Computed values

BaO₈Pb₃V₂ [Amm2] by HSE06 (remark: doubtful: it includes the strain energy of another functional's geometry) -> E_mix (ref. Ba₂VO₄ and Pb₂VO₄, both I4/mmm) -20.07 meV per atom